First-principles data

Within BLYP, YAl3O6 [R3, rhombohedral] (uniaxially strained by +2.25% along [0001], zero transverse strain) is found to have a computed band gap of 4.82 eV.